Simulation summary

formula; system; functional; remark; reaction entropy at 298 K and 1 bar [J/(mol K)]; zero-point contribution to the reaction enthalpy [kJ/mol]
the gas-phase reaction HfI4 + Si(OH)3(Si(OH)3) → Hf(Si(OH)3)I3 + SiI(OH)3; "second reactant: a molecular model of an oxygen vacancy, which is an Si-Si bond; surface modeled: silica"; ωB97X-D3(BJ); "the pair has a much lower bound form, so the molecule may stay on the site instead; the new group bends back onto the metal, which a surface may not allow"; 28.2; -2.2